Computed values

Cd1 Cr1 O10 Si4 (space group P4/ncc, tetragonal)
functional: r2SCAN
modulus of rigidity (Hill average): 34.62 GPa
VRH-averaged elastic modulus E: 94.76 GPa
elastic stiffness coefficient c$_{11}$: 226.7 GPa
elastic stiffness coefficient c$_{12}$: 108.6 GPa
elastic stiffness coefficient c$_{13}$: 76.01 GPa
elastic stiffness coefficient c$_{33}$: 147.2 GPa

Al1 Mn1 Nb1 Ni1 (space group F$\bar{4}$3m, cubic)
functional: MACE-MPA-0 (machine-learned potential)
modulus of rigidity (Hill average): 59.72 GPa
VRH-averaged elastic modulus E: 157.9 GPa
elastic stiffness coefficient c$_{11}$: 198.6 GPa
elastic stiffness coefficient c$_{12}$: 122.1 GPa
elastic stiffness coefficient c$_{44}$: 80.50 GPa
Poisson's ratio ν$_{H}$ in the Hill approximation: 0.322

ScInN2 (space group P3m1)
functional: SevenNet-l3i5 (machine-learned potential)
modulus of rigidity (Hill average): 34.91 GPa
VRH-averaged elastic modulus E: 93.81 GPa
elastic stiffness coefficient c$_{11}$: 196.9 GPa
elastic stiffness coefficient c$_{12}$: 122.5 GPa
elastic stiffness coefficient c$_{13}$: 94.73 GPa
elastic stiffness coefficient c$_{33}$: 81.21 GPa

Fe1 Ir3 Ta2 (space group Cmmm, orthorhombic), lattice fixed to that of V$_{2}$FeIr$_{3}$
functional: PET-OMat-S (machine-learned potential)
modulus of rigidity (Hill average): 200.7 GPa
VRH-averaged elastic modulus E: 525.7 GPa
Poisson's ratio ν$_{H}$ in the Hill approximation: 0.310
longitudinal sound velocity v$_{l}$ (polycrystalline): 5.945 km/s
transverse elastic wave velocity in the polycrystal: 3.120 km/s
Debye temperature Θ$_{D}$ from the average sound velocity: 437.9 K